Relaxed structures from a DFT study of the reaction AlH3(N(CH3)3)* → AlH2(N(CH3)3)* + H* on Al-terminated Al3Ti(110) precovered with 17.9 Ti per nm²

They can include metastable forms and reference structures, such as a clean host or a free molecule. Learned potentials proposed many of the starting structures, and made any amorphous part.

A slab (Al66Ti43), relaxed in rev-vdW-DF2 with the first 48 atoms held:
109
Lattice="10.842 0 0 -2.7105 12.9145 0 0 0 30" pbc="T T F"
Al 1.355 2.152 6
Al 4.066 2.152 6
Al 6.776 2.152 6
Al 9.487 2.152 6
Al -1.355 6.457 6
Al 1.355 6.457 6
Al 4.066 6.457 6
Al 6.776 6.457 6
Al -1.355 10.762 6
Al 1.355 10.762 6
Al 4.066 10.762 6
Al 6.776 10.762 6
Al 0 0 7.355
Ti 2.711 0 7.355
Al 5.421 0 7.355
Ti 8.132 0 7.355
Ti 0 4.305 7.355
Al 2.71 4.305 7.355
Ti 5.421 4.305 7.355
Al 8.132 4.305 7.355
Al 0 8.61 7.355
Ti 2.711 8.61 7.355
Al 5.421 8.61 7.355
Ti 8.131 8.61 7.355
Al 1.355 2.152 8.71
Al 4.066 2.152 8.71
Al 6.776 2.152 8.71
Al 9.487 2.152 8.71
Al -1.355 6.457 8.71
Al 1.355 6.457 8.71
Al 4.066 6.457 8.71
Al 6.776 6.457 8.71
Al -1.355 10.762 8.71
Al 1.355 10.762 8.71
Al 4.066 10.762 8.71
Al 6.776 10.762 8.71
Ti 0 0 10.066
Al 2.711 0 10.066
Ti 5.421 0 10.066
Al 8.132 0 10.066
Al 0 4.305 10.066
Ti 2.71 4.305 10.066
Al 5.421 4.305 10.066
Ti 8.132 4.305 10.066
Ti 0 8.61 10.066
Al 2.711 8.61 10.066
Ti 5.421 8.61 10.066
Al 8.131 8.61 10.066
Al 4.064 2.144 11.421
Al 6.786 2.152 11.394
Al 9.497 2.152 11.414
Al -1.356 6.46 11.444
Al 1.347 6.454 11.411
Al 4.055 6.455 11.39
Al 6.776 6.463 11.414
Al -1.354 10.765 11.425
Al 1.363 10.766 11.443
Al 6.767 10.763 11.44
Al 1.355 2.146 11.452
Al 4.063 10.761 11.493
Ti 8.143 0.011 12.746
Al 2.699 4.277 12.737
Ti 5.42 4.305 12.69
Al -0.007 8.614 12.749
Ti 2.697 8.594 12.745
Ti 2.721 0.009 12.805
Al 5.443 0.002 12.785
Ti -0.004 4.312 12.783
Al 8.14 4.318 12.751
Al 5.396 8.614 12.797
Ti 8.118 8.604 12.755
Al -2.703 12.908 12.773
Al 6.762 2.223 14.094
Al 9.551 2.175 14.142
Al 1.294 6.434 14.143
Al 4.092 6.373 14.082
Al 6.833 6.414 14.147
Al 4.019 2.216 14.169
Al -1.347 10.765 14.17
Al 1.433 10.796 14.173
Al 6.716 10.751 14.169
Al 1.369 2.141 14.298
Al 9.473 6.485 14.273
Al 4.076 10.765 15.07
Ti 5.327 0.229 15.514
Ti 8.12 0.304 15.512
Ti 8.229 4.188 15.49
Ti 5.463 4.327 15.465
Ti 2.642 4.403 15.466
Ti 2.771 8.277 15.511
Ti 5.478 8.333 15.539
Ti 0.032 8.675 15.479
Ti -2.671 12.819 15.51
Ti 8.107 8.703 15.604
Ti -0.024 4.295 15.703
Ti 0.03 12.754 15.755
Ti 9.64 1.962 16.945
Ti 6.765 2.336 16.887
Ti 3.959 2.428 16.93
Ti 4.09 6.237 16.91
Ti 6.945 6.292 16.904
Ti -1.34 10.649 16.938
Ti 1.717 10.592 16.909
Ti 6.434 10.909 16.896
Ti 1.258 6.72 16.981
Ti -1.279 6.841 17.028
Ti 1.461 2.525 17.059
Ti 4.13 9.433 17.495
Ti 4.008 12.094 17.49
